Computed values

## an SnS-type monolayer of SnSiSeTe (Si and Se above, Sn and Te below), second-lowest form kept from a search in a 2×2 cell, on the polar form's lattice, space group P1
r2SCAN+rVV10 results
remark: not checked against measurements; the gap closes away from the polar form, so it's sensitive to the k-mesh; only roughly relaxed, and may have returned to the polar or another known form
energy referenced to the polar state: -156.00 meV per 4-atom cell